Simulation summary

1. trigonal GaB₅N₅P (P3m1, #156), +2.4% biaxial strain parallel to (0001), zero out-of-plane strain: GGA-PBE energy relative to the unstrained cell 15.98 meV/atom, mean in-plane stress, positive in tension 13.47 GPa
2. cubic ZrPdSn (F4̄3m, #216), biaxially strained by -1.5% in the (111) plane: GGA-PBEsol energy relative to the unstrained cell 7.477 meV/atom, mean in-plane stress, positive in tension -3.821 GPa
3. Co3Ni2Si10 (C2/m), -1.2% biaxial strain in the (001) plane: GFN1-xTB (tight binding) energy relative to the unstrained cell 1.750 meV/atom, mean in-plane stress, positive in tension -1.622 GPa
4. tetragonal CdZnTe₂ (P4̄m2, #115), under uniaxial strain of -0.5% in the [100] direction: GGA-PBE energy relative to the unstrained cell 0.068 meV/atom, uniaxial stress, positive in tension -0.185 GPa
5. rock-salt AgCl, biaxially strained by -1% in the (001) plane: GFN1-xTB (tight binding) energy relative to the unstrained cell 1.608 meV/atom, mean in-plane stress, positive in tension -1.236 GPa
6. orthorhombic La₃FeAl₂O₉ (Cmmm, #65), +4.5% biaxial strain parallel to (001), zero out-of-plane strain: GGA-PBEsol (remark: doubtful) energy relative to the unstrained cell 44.07 meV/atom
7. In3ScO6 (R3), -3% biaxial strain in the (0001) plane: PET-MAD-S 1.6 (machine-learned potential) energy relative to the unstrained cell 24.89 meV/atom, mean in-plane stress, positive in tension -10.66 GPa
8. BiSn (Fm-3m), -1% uniaxial strain along [110]: PET-OMAD-S (machine-learned potential) energy relative to the unstrained cell 0.390 meV/atom, uniaxial stress, positive in tension -0.397 GPa
9. trigonal Sn₂SSe₃ (P3̄m1, #164), biaxially strained by +3% in the (0001) plane: PBE+D3(BJ) energy relative to the unstrained cell 14.96 meV/atom, mean in-plane stress, positive in tension 3.076 GPa
10. BaSrCr2O6 (Fm-3m), +3% biaxial strain in the (001) plane: PET-OMat-S (machine-learned potential) energy relative to the unstrained cell 10.46 meV/atom, mean in-plane stress, positive in tension 5.073 GPa
11. rhombohedral Ni₃Al₄ (R3̄m, #166), +2.25% [0001]/[11̄00] shear strain: PET-MAD-S 1.6 (machine-learned potential) energy relative to the unstrained cell 1.562 meV/atom, shear stress 1.758 GPa
12. TiMo5 (P4/mmm), -2% uniaxial strain along [100]: GGA-PBE energy relative to the unstrained cell 6.690 meV/atom, uniaxial stress, positive in tension -6.760 GPa
13. monoclinic W₂Mo₂S₇Se (Pm, #6), under uniaxial strain of -2% in the [010] direction: PET-OMAD-S+D3(BJ) (machine-learned potential) energy relative to the unstrained cell 5.035 meV/atom, uniaxial stress, positive in tension -4.826 GPa
14. tetragonal SiGeO₄ (I4₁md, #109), under uniaxial strain of -1% in the [001] direction: GGA-PBEsol energy relative to the unstrained cell 1.424 meV/atom, uniaxial stress, positive in tension -5.246 GPa
15. HfZrCl8 (P2), +0.5% biaxial strain in the (001) plane: PBE+D3(BJ) energy relative to the unstrained cell 0.003 meV/atom, mean in-plane stress, positive in tension 0.165 GPa
16. β-FeB (Pnma, #62), biaxially strained by +2% in the (001) plane: PET-OMat-S (machine-learned potential) energy relative to the unstrained cell 8.578 meV/atom, mean in-plane stress, positive in tension 8.430 GPa
17. Ta2NbV3N6 (P-6), +3% biaxial strain in the (0001) plane, other dimensions held: GGA-PBEsol energy relative to the unstrained cell 40.78 meV/atom, mean in-plane stress, positive in tension 20.09 GPa
18. rhombohedral Ge₂BiSb₃Te₈ (R3m, #160), biaxially strained by +0.5% in the (0001) plane: PET-MAD-S 1.6 (machine-learned potential) energy relative to the unstrained cell 0.216 meV/atom, mean in-plane stress, positive in tension 0.234 GPa
19. trigonal Mg₃ZnO₄ (P3m1, #156), biaxially strained by -3% in the (112̄0) plane: rigid-ion Morse (force field) energy relative to the unstrained cell 6.176 meV/atom, mean in-plane stress, positive in tension -2.302 GPa
20. millerite (NiS), biaxially strained by -2% in the (0001) plane: PET-MAD-S 1.6 (machine-learned potential) energy relative to the unstrained cell 7.426 meV/atom, mean in-plane stress, positive in tension -4.612 GPa
21. tetragonal VMnP (P4/nmm, #129), +3% biaxial strain parallel to (110), zero out-of-plane strain: MACE-MPA-0 (machine-learned potential) energy relative to the unstrained cell 28.77 meV/atom, mean in-plane stress, positive in tension 11.95 GPa
22. Se (P21/c), -1.5% biaxial strain in the (001) plane: MACE-MPA-0+D3(BJ) (machine-learned potential) energy relative to the unstrained cell 0.835 meV/atom, mean in-plane stress, positive in tension -0.289 GPa
23. Nb5O12 (C2), +0.8% biaxial strain in the (100) plane: GGA-PBE energy relative to the unstrained cell 0.703 meV/atom, mean in-plane stress, positive in tension 0.779 GPa
24. rhombohedral Hf₃MoC₄ (R3̄m, #166), +2.25% biaxial strain parallel to (0001), zero out-of-plane strain: GGA-PBEsol (remark: doubtful) energy relative to the unstrained cell 23.28 meV/atom